Computed values

At the DFT-PBE level, CdHg4S5 (P3m1) (remark: doubtful: it includes the strain energy of another functional's geometry) shows a formation energy of -0.26 eV atom⁻¹.